First-principles data

revPBE run on Hf2TiSnS8 (P2/m), two-dimensional structure, 1L nanosheet finished: electron affinity χ = 5.64 eV
revTPSS run on 9R-ZnS, (11-20) slab, 7.5 Å thick film finished: electron affinity χ = 3.13 eV [lab value: ZnS (cubic, F-43m): electron affinity = 3.9 eV (298 K)]
hybrid DFT (HSE06) run on AlCl3 (C2/m), two-dimensional structure, 1L nanosheet finished: electron affinity χ = 1.89 eV
DFT (PBEsol) run on B4 MgO, (10-10) slab, 5.7 Å thick film finished: electron affinity χ = 2.64 eV [lab value: MgO (Fm-3m): electron affinity = 1 eV]
PBEsol+D3(BJ) run on rhombohedral Bi2Te3 (R-3m), two-dimensional structure, 1L nanosheet finished: electron affinity χ = 4.50 eV [lab value: Bi2Te3 (R-3m): electron affinity = 5.2 eV]
PW91 run on wurtzite CdS, (11-20) slab, 8.4 Å thick film finished: electron affinity χ = 4.25 eV [lab value: CdS (P63mc): electron affinity = 4.5 eV (approximate value)]
SCAN run on CdHgSSe (P3m1), (11-20) slab, 8.4 Å thick film finished: electron affinity χ = 4.35 eV
DFT-LDA run on Sn2SiGeSe4S4, two-dimensional structure finished: electron affinity χ = 5.97 eV